First-principles data

We ran r²SCAN+rVV10, for one domain at 0 K on triclinic BaGa2SiS6 [P1] and found that its absolute c-axis piezoelectric strain coefficient d_33 is 1.2 pC/N.
When orthorhombic NaLi4I5 [Cmc2_1] is calculated with r²SCAN+rVV10, for one domain at 0 K, the absolute c-axis piezoelectric strain coefficient d_33 is 32.5 pC/N.
We ran a symmetry test for piezoelectricity on K5Ti3O6F5 [P21/m] and found that its absolute c-axis piezoelectric strain coefficient d_33 is 0.0 pC/N, its largest squared coupling factor of the longitudinal thickness mode is 0.0 %, its maximum longitudinal piezoelectric strain coefficient is 0.0 pC/N, its highest longitudinal piezoelectric stress constant is 0.00 C m⁻², its max. clamped-film piezoelectric constant e31,f is 0.00 C m⁻² and its maximum longitudinal piezoelectric voltage coefficient is 0 mV m/N.
We ran r²SCAN, for one domain at 0 K on rhombohedral BiGaO3 [R3c] and found that its absolute c-axis piezoelectric strain coefficient d_33 is 16.6 pC/N.
When defect chalcopyrite CdAl2S4 [I-4] is calculated with r²SCAN, for one domain at 0 K, the absolute c-axis piezoelectric strain coefficient d_33 is 0.0 pC/N.
When β-GaO(OH) is calculated with r²SCAN, for one domain at 0 K, the absolute c-axis piezoelectric strain coefficient d_33 is 7.7 pC/N.
We ran r²SCAN, for one domain at 0 K on cubic K2Pb2O3 [I2_13] and found that its absolute c-axis piezoelectric strain coefficient d_33 is 0.0 pC/N.
We ran r²SCAN, for one domain at 0 K on tetragonal Li2ZnTiO4 [I-4] and found that its absolute c-axis piezoelectric strain coefficient d_33 is 0.0 pC/N.
When trigonal CuScS2 [P3m1] is calculated with r²SCAN, for one domain at 0 K, the absolute c-axis piezoelectric strain coefficient d_33 is 0.1 pC/N.
We ran r²SCAN, for one domain at 0 K on huntite-type YGa3(BO3)4 [R32] and found that its absolute c-axis piezoelectric strain coefficient d_33 is 0.0 pC/N.
We ran PBEsol, for one domain at 0 K on rhombohedral MgGa2ZrN4 [R3m] and found that its absolute c-axis piezoelectric strain coefficient d_33 is 1.2 pC/N.
When hexagonal CsV3O6(SeO3)(TeO3) [P6_3] is calculated with PBEsol, for one domain at 0 K, the absolute c-axis piezoelectric strain coefficient d_33 is 7.7 pC/N.
We ran r²SCAN, for one domain at 0 K on orthorhombic Li3VO4 [Pmn2_1] and found that its absolute c-axis piezoelectric strain coefficient d_33 is 10.8 pC/N.
When rhombohedral RbNa2TbCl6 [R3] is calculated with PBEsol, for one domain at 0 K, the absolute c-axis piezoelectric strain coefficient d_33 is 14.9 pC/N.
When tetragonal LiGaO2 [I-42d] is calculated with r²SCAN, for one domain at 0 K, the absolute c-axis piezoelectric strain coefficient d_33 is 0.0 pC/N.
We ran r²SCAN, for one domain at 0 K on HoCuSnCl6 [P3] and found that its absolute c-axis piezoelectric strain coefficient d_33 is 48.1 pC/N.
We ran a symmetry test for piezoelectricity on rhombohedral NaInS2 [R-3m] and found that its absolute c-axis piezoelectric strain coefficient d_33 is 0.0 pC/N, its largest squared coupling factor of the longitudinal thickness mode is 0.0 %, its maximum longitudinal piezoelectric strain coefficient is 0.0 pC/N, its highest longitudinal piezoelectric stress constant is 0.00 C m⁻², its max. clamped-film piezoelectric constant e31,f is 0.00 C m⁻² and its maximum longitudinal piezoelectric voltage coefficient is 0 mV m/N.
When rhombohedral HgTiO3 [R3c] is calculated with r²SCAN, for one domain at 0 K, the absolute c-axis piezoelectric strain coefficient d_33 is 14.6 pC/N.
When tetragonal H2O [I4_1md] is calculated with r²SCAN, for one domain at 0 K, the absolute c-axis piezoelectric strain coefficient d_33 is 24.6 pC/N.
When rhombohedral KBi2ScO6 [R3] is calculated with r²SCAN, for one domain at 0 K, the absolute c-axis piezoelectric strain coefficient d_33 is 8.6 pC/N.
When cubic NaBaAlH6 [F-43m] is calculated with r²SCAN, for one domain at 0 K, the absolute c-axis piezoelectric strain coefficient d_33 is 0.0 pC/N.
When ZnGaON [Pmn21] is calculated with r²SCAN+rVV10, for one domain at 0 K, the absolute c-axis piezoelectric strain coefficient d_33 is 5.0 pC/N.
When Na3Dy2(BO3)3 [C2] is calculated with r²SCAN, for one domain at 0 K, the absolute c-axis piezoelectric strain coefficient d_33 is 0.0 pC/N.
When NaI [P63/mmc] is calculated with a symmetry test for piezoelectricity, the absolute c-axis piezoelectric strain coefficient d_33 is 0.0 pC/N, the largest squared coupling factor of the longitudinal thickness mode is 0.0 %, the maximum longitudinal piezoelectric strain coefficient is 0.0 pC/N, the highest longitudinal piezoelectric stress constant is 0.00 C m⁻², the max. clamped-film piezoelectric constant e31,f is 0.00 C m⁻² and the maximum longitudinal piezoelectric voltage coefficient is 0 mV m/N.